Calculated properties

uncovered (111) face of rhodium, surface Rh atom (bonded to 9 Rh, and to N of the adsorbate; 0.1 Å above the adsorbate-free surface's top heavy atom; one of 2 alike) beside the adsorbed product of the step NH2* → NH* + H* (earlier: NH2 is adsorbed alone), coverage = 1.01/nm2 by r²SCAN on r²SCAN+rVV10 geometries (remark: the product may have lower forms) → Bader charge on Rh in the ground state 0.14 e, Bader charge of Rh with the core hole (hole charge included) 0.01 e